Computed values

| formula | space group | method | result |
|---|---|---|---|
| HfZr<sub>2</sub> | #189 | r²SCAN | L* value 83; colour parameter a* -2; b* coordinate in CIELAB colour space 2; CIE 1976 a,b chroma 3 |
| Mg2Zr2Ir3 | R-3m | r²SCAN | mean Bader charge on magnesium atoms 1.54 e; mean Bader charge on zirconium atoms 1.70 e; mean Bader charge on iridium atoms -2.16 e |
| Sr<sub>2</sub>AuScO<sub>6</sub> | #225 | r²SCAN with spin–orbit coupling | spin-orbit-induced spin splitting in the valence band 0.00 meV; linear spin-splitting coefficient for holes 0.00 eV Å; SOC-induced conduction-band spin splitting 0.00 meV; spin-splitting parameter α of the conduction band 0.00 eV Å |
| ScZrGe2 | Amm2 | r²SCAN | electric field gradient V<sub>zz</sub> at Sc -0.28 ×10²¹ V/m²; η of the EFG at Sc 0.63; Sc quadrupolar coupling constant C<sub>Q</sub> (absolute value) 1.50 MHz; highest zero-field quadrupole resonance frequency of the Sc nuclei 0.309 MHz; electric field gradient V<sub>zz</sub> at Zr 0.74 ×10²¹ V/m²; η of the EFG at Zr 0.90 |